First-principles data

* NbZr4C5 (space group R-3m, #166): HSE06 electronic DOS in a window of about ±0.4 eV centered on the Fermi energy 0.179 states/eV per atom
* SnGeIn4Se8 (space group R3m), neutral Se vacancy (next to 3 In and 1 Sn), 28-atom cell: HSE06 electronic DOS in a window of about ±0.4 eV centered on the Fermi energy 0.029 states/eV per atom
* Zn4CaSi3 (space group P4/mmm, #123), As_{Si} (5-fold site), 8.33% As: SCAN+rVV10 electronic DOS in a window of about ±0.4 eV centered on the Fermi energy 0.174 states/eV per atom
* FeMn3Nb4 (space group Pmmm, #47), Fe_{Nb}^{×} (next to 4 Fe and 4 Mn), 32-atom cell: BEEF-vdW electronic DOS in a window of about ±0.4 eV centered on the Fermi energy 0.643 states/eV per atom, near-E_F spin polarization 14.55 %, total spin magnetic moment of the cell 6.467 Bohr magnetons, highest spin magnetic moment among all atomic sites 2.796 Bohr magnetons
* D022 Al3V, Co_{V}, 1 in 9: LDA electronic DOS in a window of about ±0.4 eV centered on the Fermi energy 0.328 states/eV per atom
* SnZnTi2 (space group P4/mmm, #123), v_{Ti}^{×}, 32-atom cell: r2SCAN electronic DOS in a window of about ±0.4 eV centered on the Fermi energy 0.751 states/eV per atom
* ordered Ba0.5Sr1.5Au2Sn (space group C2, #5): PBEsol electronic DOS in a window of about ±0.4 eV centered on the Fermi energy 0.377 states/eV per atom, energy of mixing ΔE_mix (reference states: Ba2Au2Sn and Sr2Au2Sn, both in space group Immm) 5.816 meV atom⁻¹
* IrCoSi4 (space group P4/mmm, #123), Pt_{Ir}, 1 in 4: PBEsol electronic DOS in a window of about ±0.4 eV centered on the Fermi energy 0.300 states/eV per atom
* SnGe3Si10 (space group R3m, #160): BLYP electronic DOS in a window of about ±0.4 eV centered on the Fermi energy 0.088 states/eV per atom
* WC-type ZrTe: r2SCAN+rVV10 electronic DOS in a window of about ±0.4 eV centered on the Fermi energy 0.214 states/eV per atom
* AgBaO2 (space group P4/mmm, #123), Ca_{Ba}, 12.5% Ca: v2-sregTM electronic DOS in a window of about ±0.4 eV centered on the Fermi energy 0.179 states/eV per atom
* IrSn2 (space group Fm-3m), Nb substituting for Sn, 1 in 16: PBEsol electronic DOS in a window of about ±0.4 eV centered on the Fermi energy 0.409 states/eV per atom
* SnNb2MoS8 (space group P3m1), neutral S vacancy (site 7 of 8), 36-atom cell: PBEsol electronic DOS in a window of about ±0.4 eV centered on the Fermi energy 0.562 states/eV per atom, total spin magnetic moment of the cell 0.000 Bohr magnetons, highest spin magnetic moment among all atomic sites 0.000 Bohr magnetons
* Ti5Sn3 (space group P63/mcm), Rh substituting for Ti (8-fold site), 1 in 20: SCAN+rVV10 electronic DOS in a window of about ±0.4 eV centered on the Fermi energy 0.885 states/eV per atom
* CuCo2Si2 (space group P4/mbm, #127), Au_{Co}, 1 in 12: WC electronic DOS in a window of about ±0.4 eV centered on the Fermi energy 0.348 states/eV per atom
* GaCoGe (space group Pnma, #62): PBEsol electronic DOS in a window of about ±0.4 eV centered on the Fermi energy 0.588 states/eV per atom, VRH shear modulus G 57.05 GPa, Hill-averaged Young's modulus 147.4 GPa, polycrystalline Poisson's ratio ν (Hill average) 0.292